Calculated properties

Formula  Space group  Case  Theory  Remark  Result
(010)-oriented Ba<sub>2</sub>CN<sub>2</sub>I<sub>2</sub> surface  C2/m  9.5 Å film  HSE06  -  calculated band-gap energy 4.06 eV
YIr3  C2/m  -  PBEsol  without LO-TO splitting  highest optical phonon frequency at Γ 240 cm^-1
Hf<sub>3</sub>ZrCr<sub>2</sub>Mn<sub>6</sub>  R3m  -  PBEsol  -  DOS within ~0.4 eV of E<sub>F</sub> 1.030 states/eV per atom; spin polarization near the Fermi level 20.06 %; largest local magnetic moment (spin contribution) 0.893 μB; Zr<sub>2</sub>CrMn<sub>3</sub>–Hf<sub>2</sub>CrMn<sub>3</sub> mixing energy (R-3m endmembers as reference) 0.530 meV per atom
Pt<sub>2</sub>B  P6<sub>3</sub>/mmc  substitutional Sc impurity at the Pt site, 1 in 16  PBEsol  -  substitution energy E<sub>sub</sub> -2.22 eV
MgCdZn<sub>6</sub>S<sub>8</sub>  P-42m  substitutional In impurity at the Zn site (site 1 of 3), 1 in 12  r²SCAN  -  lattice parameter a 5.528 Å; lattice parameter c 11.09 Å; ⟨d⟩ from the doped site to its 4 NNs 2.628 Å; per-atom volume change ΔV/V<sub>0</sub> 2.750 %
Hf5TiN5  C2/m  -  PET-OMAD-S (machine-learned potential)  -  G<sub>Hill</sub> 128.0 GPa; Hill-averaged Young's modulus 323.0 GPa; Poisson's ratio (Voigt–Reuss–Hill average) 0.262; polycrystalline longitudinal elastic wave velocity v<sub>l</sub> 5.592 km/s; transverse elastic wave velocity in the polycrystal 3.175 km/s; Debye characteristic temperature from elastic data 458.9 K
Rb<sub>2</sub>NaRhBr<sub>6</sub>  -  thin film exposing the (10-10) face, about 13 Å thick (on the ordered crystal's own axes), with K for the outermost Rb  HSE06  -  E<sub>vac</sub> − E<sub>VBM</sub> 6.62 eV
thorium nitride iodide  P4/nmm  -  rVV10  -  calculated smallest valence-to-conduction band gap at the same k-point 2.581 eV